m-ZrO2 (-101) slab in vacuum (P21/c, 8 cation layers), 3 HF(ads) per side per cell, cell area 35 Å²; PBEsol on r²SCAN+rVV10 geometries (remark: not checked against measurements); γ_surf (mean of both faces, relative to the crystal and free HF at 0 K): -1.0 J/m²; ΔE vs. bulk m-phase (P21/c) and free HF at 0 K: -269.9 meV per cation; total-energy change on adsorption per HF added to the pristine slab (negative if stabilizing): -1.707 eV
m-HfO2 (-111) slab in vacuum (P21/c, 5 cation layers), 2 × (O → NH) per face per cell, cell area 44 Å²; r²SCAN+rVV10 (remark: not checked against measurements); γ_surf (mean of both faces, relative to the crystal and free NH3 and H2O at 0 K): 2.2 J/m²; formation energy relative to bulk monoclinic P21/c and gas-phase NH3 and H2O at 0 K: 602.3 meV per cation; formation energy per NH replacing one O of the pristine slab, using NH3 and producing H2O (negative if favorable): 0.966 eV
m-Hf0.5Zr0.5O2 (110) slab in vacuum (P21/c, 8 cation layers), Hf and Zr occupying alternate planes, +1.5% equibiaxial strain, adsorbate-free; one-shot HSE06 on r²SCAN+rVV10 orbitals and geometries (remark: not checked against measurements); γ_surf (mean of both faces, relative to the equally strained crystal): 1.4 J/m²; energy above the unstrained bulk P21/c phase: 442.9 meV per cation; bulk energy difference ΔE (equally strained parent crystal minus unstrained monoclinic P21/c): 12.9 meV per cation